Computed values

## [WO₃(C₃H₄O₃)]2- in aqueous media, distorted trigonal bipyramidal, singlet, ligand bound by 1 alcohol O and 1 carboxyl O; ligand, in any protonation state: L-lactate
B3LYP-D4/C-PCM with no outer waters results
length of the W–O bond to the ligand's alcohol group: 1.977 Å
W–O coordination distance for the bound carboxyl group: 2.269 Å
W–O distance (terminal oxo): 1.775 Å